DFT results

Compound & Space group & System & Functional & Remark & Result \\
\hline
Sr4SnSe5 & I4 & holes & r2SCAN with spin–orbit coupling & - & 900 K Seebeck coefficient when doped to 1e+18 carriers per cubic centimeter 676 uV/K; 900 K Seebeck coefficient when doped to 1e+19 carriers per cubic centimeter 478 uV/K; 900 K Seebeck coefficient when doped to 1e+20 carriers per cubic centimeter 278 uV/K; 900 K Seebeck coefficient when doped to 1e+21 carriers per cubic centimeter 63 uV/K \\
AlO₆Sc₃ & Cmc2₁ & - & r²SCAN & signs depend on the cell's orientation & ionic contribution to the Pockels coefficient r33 1.39 pm/V; ionic contribution to the Pockels coefficient r23 -0.77 pm/V; ionic contribution to the Pockels coefficient r51 -0.52 pm/V; ionic contribution to the Pockels coefficient r13 -0.25 pm/V; ionic contribution to the Pockels coefficient r42 -0.05 pm/V \\